| crystal | symmetry | case | theory | remark | work function φ [eV] |
|---|---|---|---|---|---|
| Zr4PtCu | - | thin (100)-oriented layer, approx. thickness 10 Å, Hf instead of the outermost Zr | MS-B86bl | - | 3.32 |
| YGeBi | Cmcm | (001) surface, 10.4 Å film | DFT (r2SCAN) | - | 4.10 |
| VAl12 | Im-3, cubic | (001) face, thickness t = 7.5 Å | DFT-PBEsol | - | 4.15 |
| Mg6RhAg | I4/mmm, tetragonal | (100) face, thickness t = 4.6 Å | DFT-PBEsol | - | 3.59 |
| AgAuPdSn | P3m1, trigonal | (11-20) face, thickness t = 7.7 Å | DFT-PBEsol | - | 4.41 |
| NiAu4Zn3 | P4/mmm, tetragonal | (110) face, thickness t = 4.4 Å | DFT (r2SCAN) | - | 4.70 |
| Sc5ZrRu6 | Immm, orthorhombic | (001) face, thickness t = 20.2 Å | BEEF-vdW | - | 4.21 |
| SrCu | - | thin (11-20)-oriented layer, film thickness ~8 Å | DFT (r2SCAN) | - | 2.82 |
| Rh3NiB2 | C2/m, monoclinic | (100) face, thickness t = 10.9 Å | DFT (r2SCAN) | - | 4.79 |
| Rb2VSe5 | C2, monoclinic | (001) face, thickness t = 14.8 Å | DFT-PBEsol | not the ground state | 4.07 |
| NiFe | - | thin (110)-oriented layer, ≈10-Å-thick layer, film plane {110} in the underlying cubic frame | DFT-PBEsol | - | 4.27 |
| Au3Cu | Pmmn, orthorhombic | (100) face, thickness t = 11.6 Å | DFT-PBEsol | - | 5.22 |
| Ru2AgCu3 | Amm2, orthorhombic | (010) face, thickness t = 3.8 Å | DFT (r2SCAN) | - | 4.38 |
| SnTe5 | P2/m, monoclinic | (100) face, thickness t = 16.4 Å | DFT (LDA) | - | 5.28 |
| AuSn5Sb4 | I4/mmm, tetragonal | (100) face, thickness t = 4.2 Å | DFT-PBEsol | - | 4.50 |
| Ti6Bi2N | P-3m1, trigonal | (0001) face, thickness t = 19.2 Å | vdW-DF2 | - | 4.21 |